{"compound": "AlInGa6Te6Se2", "space_group": "Cm", "method": "PBEsol+D3", "remark": "doubtful: it includes the strain energy of another functional's geometry", "ΔH_mix relative to InGa3Te3Se (P3m1) and AlGa3Te3Se (P3m1) [meV atom⁻¹]": -3.954}